{"compound": "AgMnTe2", "space_group": "Cm", "method": "HSE06", "largest spin moment on one atom [μB]": 4.288}
{"compound": "FeNbGe2", "space_group": "Pmmn", "system": "spins up-up-down-down", "method": "PBEsol", "largest spin moment on one atom [μB]": 2.102, "density of states within about 0.4 eV of the Fermi level [states/eV per atom]": 0.743}
{"compound": "SrMn2F6", "space_group": "P-31m", "method": "LDA", "largest spin moment on one atom [μB]": 4.421, "magnetocrystalline anisotropy (positive for an easy axis) [meV/atom]": 0.001, "magnetocrystalline anisotropy per volume (positive for an easy axis) [MJ/m³]": 0.007, "orbital moment of the most magnetic element [μB]": 0.004}
{"compound": "Tl4MnSnF12", "space_group": "R-3m", "system": "at 4 GPa", "method": "HSE06", "largest spin moment on one atom [μB]": 2.856}
{"compound": "O", "space_group": "P42/mnm", "system": "at 6 GPa", "method": "SOGGA", "largest spin moment on one atom [μB]": 0.805}
{"compound": "FeBi2F8", "space_group": "C2/m", "system": "+1% biaxial strain in the (001) plane", "method": "r²SCAN0", "largest spin moment on one atom [μB]": 3.631}
{"compound": "Rb4MoS4", "space_group": "P-43m", "system": "+3.6% shear strain between [110] and [001]", "method": "WC", "largest spin moment on one atom [μB]": 1.415}
{"compound": "CoCuO4", "space_group": "I41md", "system": "at 4 GPa", "method": "HSE03", "largest spin moment on one atom [μB]": 0.814}